DFT results

Q: What does phonons alone in PBEsol, with the spins held in order, at 300 K give for Mn3Co8Si5 [Pm-3m]?
A: The electron MFP for e-ph scattering ℓe-ph(300 K) is 12.9 nm and the phonon-limited electrical resistivity at 300 K is 16.73 μΩ cm.

Q: What does DFT (r2SCAN) give for Ni1 V8 [I4/mmm, #139]?
A: The modulus of rigidity is 58 GPa and the elastic modulus is 158 GPa.

Task: estimate the DFT (r2SCAN) result for Li2 Sn1 Te4 Zn1(001) [I-42m, #121].
Answer: γ_surf 0.33 J m-2

Q: What does G0W0 with the Wannier-Mott model (from r²SCAN) give for Ag2 Cd1 Ge1 Te4 [I-4, #82] (remark: with the binding by the Wannier-Mott model)?
A: The calculated optical bandgap at the G0W0/BSE level is 0.78 eV and the lowest direct excitonic transition energy from G₀W₀ and the Bethe–Salpeter equation is 0.78 eV.